DFT results

Compound & Symmetry & System & Theory & Remark & Result \\
\hline
orthorhombic NiSbO$_{2}$ & C222$_{1}$ & neutral $\mathrm{V_{O}}$ center, 32-atom cell & r²SCAN & - & electronic density of states near the Fermi level (within about 0.4 eV) 0.159 states/eV per atom; spin polarization ratio near the Fermi energy -31.39 %; M$_{tot}$ per cell 6.776 μB; highest spin moment of any atom 1.119 μB \\
cubic InTe (indium(II) telluride) & Fm$\bar{3}$m & $\mathrm{Ge_{In}}$ center, 1 in 16 & MACE-MPA-0 (machine-learned potential) & - & substitution energy E$_{sub}$ 0.46 eV \\
(1 1 0) quaternary Heusler CoFeCrGe surface & - & 4.0 Å film & BEEF-vdW & doubtful & electronic density of states near the Fermi level (within about 0.2 eV) 1.059 states/eV per atom; spin polarization ratio near the Fermi energy 48.21 %; highest spin moment of any atom 2.526 μB \\
SmTl & Pm-3m & (110) surface, 13.7 Å film & GGA-PBEsol & - & surface energy γ 0.70 J/m^2 \\
MnRuCoSi & F-43m & (110) surface, 4.0 Å film & r²SCAN & - & magnetization M 1.20 μB/atom \\
tetragonal AgPd$_{2}$W & P4/mmm & - & r²SCAN+D3(BJ)-ATM & - & volume 15.4 Å³ per atom \\
triclinic MoSrN$_{3}$ & P1 & $\mathrm{Ge_{N}}$ center (site 4 of 6), 1 in 18 & LDA & - & M$_{tot}$ per cell 0.927 μB; highest spin moment of any atom 0.245 μB \\
tetragonal Sn$_{2}$InMg$_{9}$ & P4/mmm & $\mathrm{Pb_{In}}$ center, 1 in 4 & HSE & - & electronic density of states near the Fermi level (within about 0.4 eV) 0.334 states/eV per atom \\
(1 0 0) tetragonal Ir$_{2}$Zr$_{2}$La surface & I4/mmm & 4.5 Å film & HSE & doubtful: it includes the strain energy of another functional's geometry & surface energy γ 1.47 J/m^2 \\
MnSi2 & I4/mmm & (001) surface, 3.7 Å film & LDA (VWN) & - & magnetization M 0.85 μB/atom \\
monoclinic SnSe$_{5}$ & C2/m & - & MACE-MPA-0+D3(BJ) (machine-learned potential) & - & incompressibility 37 GPa \\
orthorhombic Al$_{4}$RhNiIr & Amm2 & - & optB88-vdW & - & electronic density of states near the Fermi level (within about 0.4 eV) 0.395 states/eV per atom \\
(11$\bar{2}$0) rhombohedral AgPdPtB surface & R3m & 9.2 Å film & GGA-PBEsol & - & electronic density of states near the Fermi level (within about 0.2 eV) 0.300 states/eV per atom \\
rhombohedral In$_{7}$PAs$_{4}$Sb$_{2}$ & R3m & neutral $\mathrm{V_{In}}$ center (site 3 of 7), 42-atom cell & HISS & doubtful & M$_{tot}$ per cell 0.500 μB; highest spin moment of any atom 0.100 μB \\
tetragonal Hf$_{4}$ScN$_{4}$ & I4/m & - & PET-OMat-S (machine-learned potential) & - & min. optical phonon freq. at Γ (imag. as negative) 141.7 1/cm \\
orthorhombic AlIn$_{3}$N$_{4}$ & Pmn2$_{1}$ & - & HSE & - & calculated largest eigenvalue gap in the neighborhood of the Fermi level 1.359 eV; calculated HOMO-LUMO gap 1.359 eV \\